Computed values

Si$_2$N$_2$O (Cmc2$_1$, no. 36), P-H pair (P$_{\mathrm{Si}}$–H$_{\mathrm{i}}$), charge -1, spin 1/2, about C1 symmetry, nucleus: N with 2 Si at 1.64 to 1.65 Å, 2.76 Å from the atom with the most spin by r2SCAN on HSE06 geometries (remark: this charge is never the stable one; in a test radical the isotropic part was over 25% off the all-electron value) => ¹⁴N isotropic hyperfine coupling constant 20.9 MHz, axial part b of the ¹⁴N hyperfine interaction (A∥ = a$_{iso}$ + 2b) 3.12 MHz
w-AlN, As at the Al position, charge -1, spin 1/2, about Cs symmetry, nucleus: N with 3 Al at 1.82 to 1.83 Å, 2.49 Å from the atom with the most spin by PBEsol on HSE06 geometries (remark: this charge is never the stable one) => ¹⁴N isotropic hyperfine coupling constant 49.3 MHz, axial part b of the ¹⁴N hyperfine interaction (A∥ = a$_{iso}$ + 2b) 9.06 MHz, e²Qq/h (¹⁴N) 0.71 MHz, site spin magnetisation (Voronoi-cell integration) 0.199 electrons
β-Si$_3$N$_4$, B-P pair (B$_{\mathrm{Si}}$–P$_{\mathrm{Si}}$), charge +1, spin 1/2, about C1 symmetry, nucleus: N with 3 Si at 1.74 Å, 2.83 Å from the atom with the most spin by PBEsol on HSE06 geometries => ¹⁴N isotropic hyperfine coupling constant 3.73 MHz, axial part b of the ¹⁴N hyperfine interaction (A∥ = a$_{iso}$ + 2b) 4.90 MHz, e²Qq/h (¹⁴N) -1.37 MHz, site spin magnetisation (Voronoi-cell integration) 0.093 electrons
wurtzite GaN, H-N pair (H$_{\mathrm{i}}$–N$_{\mathrm{i}}$), charge +1, spin 1/2, about C1 symmetry, nucleus: N with 1 N at 1.34 Å and 2 Ga at 1.91 to 1.92 Å, part of the defect and with the most spin by r2SCAN on HSE06 geometries (remark: in a test radical the isotropic part was over 25% off the all-electron value) => ¹⁴N isotropic hyperfine coupling constant 47.6 MHz, axial part b of the ¹⁴N hyperfine interaction (A∥ = a$_{iso}$ + 2b) 34.4 MHz
h-BN (P6$_3$/mmc, no. 194), vacancy-H pair (V$_{\mathrm{B}}$–H$_{\mathrm{i}}$), at the measured lattice, charge 0, spin 1, about C2v symmetry, nucleus: N with 2 B at 1.40 Å, with the most spin, mean of 2 alike by PBEsol on HSE06 geometries => ¹⁴N isotropic hyperfine coupling constant 23.9 MHz, axial part b of the ¹⁴N hyperfine interaction (A∥ = a$_{iso}$ + 2b) 18.2 MHz, e²Qq/h (¹⁴N) 3.97 MHz, site spin magnetisation (Voronoi-cell integration) 0.711 electrons